Computed values

BiZr8Te15 (Cm)
functional: DFT (r2SCAN)
ρ_calc: 6.13 g cm⁻³
E_hull (compound itself excluded from the hull): 30 meV atom⁻¹
E_coh: 4.40 eV atom⁻¹
electronic density of states at the Fermi level N(EF): 0.24 per eV per atom

HfN (hafnium mononitride) (P63/mmc)
functional: DFT (r2SCAN)
ρ_calc: 13.75 g cm⁻³
E_hull (compound itself excluded from the hull): -61 meV atom⁻¹
E_coh: 7.49 eV atom⁻¹
electronic density of states at the Fermi level N(EF): 0.10 per eV per atom
expt.: HfN (NaCl type, Fm-3m): density = 13.8 g/cm³ (X-ray density); HfN (cubic, Fm-3m): cohesive energy = 7.57 eV per atom (atomization energy from thermochemical data at 298 K)